First-principles data

Crystal  Symmetry  Case  Functional  Result
monoclinic AlSi3C3N  No. 6  -  SCAN  crystallographic density Dx 3.24 g/cc
Na2Mn3O7  P-1  (1-10) surface  r²SCAN  ionization energy 3.07 eV